First-principles data

a free-standing (111) film of 4 cation layers cut from brookite (Pbca) TiO2, indexed on a 9.2 × 5.4 × 5.1 Å cell, with 7 H2O taken up on each face per 74 Å² cell by r²SCAN+rVV10 (remark: not checked against measurements) -> surface excess stress parallel to the cell edge of length 7.47 Å (positive values indicate tension) 0.45 N/m, τ$_⊥$ (surface stress normal to the 7.47 Å cell edge, tension positive) -0.06 N/m, magnitude of the surface shear stress along the 7.47 Å cell edge 0.14 N/m